DFT results

gas-phase dissociation CuEt → Cu + C2H5 / CCSD(T)//ωB97X-D3(BJ) (remark: not checked against measurements) / bond dissociation energy at 0 K 2.32 eV
ruthenium monoaluminide (Pm-3m), [001]-oriented step edge on the (110) face, unreconstructed, one layer high, from the vicinal (210) surface with terraces 6.3 Å wide, lowest-energy edge termination in PBEsol at midway chemical potentials, whose least coordinated atom is Al with 8 neighbours, with 0.5 more Al atoms per period than the crystal and its terraces would have / RPBE on rescaled PBEsol geometries (remark: the same calculation in r2SCAN+rVV10 missed its lab check; the unreconstructed terrace may be unstable against steps) / step formation energy per period (chemical potentials midway between the pure elements' limits) -219 meV / step formation energy per length (chemical potentials midway between the pure elements' limits) -72.6 meV/Å / step formation energy per period (Ru-rich, at pure Ru's chemical potential) 96 meV / step formation energy per period (Al-rich, at pure Al's chemical potential) -534 meV
surface step CH3C(CH2)N* + O* → CH3C(CH)N* + OH* on the (0001) face of cobalt / r2SCAN+rVV10//rev-vdW-DF2 (remark: not checked against measurements) / reaction energy (each species adsorbed separately) 0.27 eV
amorphous Al2O3 film surface with an areal OH density of 7.2/nm², bis(ethylbenzene)molybdenum adsorbed on a full inhibitor layer of acetylacetone (enol) (bound by Hacac + OH* → C5H7O2* + H2O; 3.6 per nm²), 1.11 nm² cell, gas at 10 Pa / transition-state theory on rev-vdW-DF2//r2SCAN+rVV10 (remark: not checked against measurements; crowded by its periodic images; one patch of a glass that a learned potential made; the slab has a lower form; with estimated vibrations) / log10 of the equilibrium fractional coverage by the intact molecule, ignoring reactions (250 °C) -8.0
unsupported (111) nanosheet comprising 5 cationic layers of orthorhombic Pca21-ZrO2, polar axis c, in-plane lattice relaxed, with areas as cut, with 1 × (OH⁻ added on the positive face and H⁺ added on the negative face) per 46 Å² cell / r2SCAN+rVV10 (remark: not checked against measurements) / spacing between cation layers 1 and 2 (counted from the polarization's positive face) 3.010 Å / spacing between cation layers 2 and 3 (counted from the polarization's positive face) 2.993 Å / spacing between cation layers 3 and 4 (counted from the polarization's positive face) 3.008 Å / spacing between cation layers 4 and 5 (counted from the polarization's positive face) 2.995 Å
gaseous [AlH3]2, name: aluminium trihydride dimer / ωB97M-V//ωB97X-D3(BJ) / Al 3p share of the extra electron's orbital in the rearranged anion 70 % / Al 3s share of the extra electron's orbital in the rearranged anion 15 % / H 1s share of the extra electron's orbital in the rearranged anion 10 % / share of the extra electron's orbital in the rearranged anion that lies outside the free atoms' occupied shells 5 % / root-mean-square radius of the extra electron's orbital in the rearranged anion 2.1 Å
clean TiN(100) surface, reaction Mo(PhEt)2 → C16H19Mo* + H* (by C-H scission, on the surface's metal atoms; Mo(PhEt)2 = bis(ethylbenzene)molybdenum) at a full inhibitor layer of bis(dimethylamino)dimethylsilane (bound by SiMe2(NMe2)2 → SiC4H12N* + C2H6N*; 1.1 per nm²), less one molecule per cell,, 1.78 nm² cell / rev-vdW-DF2//r2SCAN+rVV10 (remark: not checked against measurements; from a constrained structure, not a true saddle) / activation barrier (from the adsorbed state) 0.97 eV
β-Si3N4 (P63/m), As on N's site, 6h N site, neutral, As relaxed off the site / PBEsol (remark: its small supercell probably lowers the symmetry) / on-site force constant of As (softest direction) 9.6 eV/Å² / on-site force constant of As (intermediate direction) 20.2 eV/Å² / on-site force constant of As (stiffest direction) 30.9 eV/Å²
zirconium(III) nitride (Fm-3m), Zn(Zr) / optB86b-vdW on r2SCAN geometries (remark: not checked against measurements) / solution energy (against bulk Zn and bulk Zr) 3.94 eV
cerium-doped ZrO2 in the polar Pca2_1 phase, Ce on 6.25% of cation sites, (111) film at +2% biaxial strain, one quasi-random Zr30Ce2O64 cell / r2SCAN+rVV10 / mean Born effective charge of Ce 5.50 e / mean Born effective charge of Zr 5.40 e / mean Born effective charge of O -2.70 e
CaF2 (Fm-3m), P migration by the interstitial mechanism, path: the lowest for long-range travel within one plane, charge -1 / PBEsol (remark: not checked against measurements) / migration barrier 0.13 eV
Sb/1H-NbS2 monolayer with one upper-face S monovacancy (one Sb atom, no substrate) / rev-vdW-DF2 (remark: the same calculation in r2SCAN+rVV10 missed its lab check) / binding energy (at its deepest site, against the free atom, positive if bound) 2.96 eV / energy relative to the free atom (at the transition state for passing through) 0.93 eV / energy relative to bulk Sb (at its deepest site) -0.04 eV / energy relative to bulk Sb (at the transition state for passing through) 3.86 eV / energy relative to an adatom on the pristine sheet (at its deepest site) -0.02 eV / energy relative to an adatom on the pristine sheet (at the transition state for passing through) 3.88 eV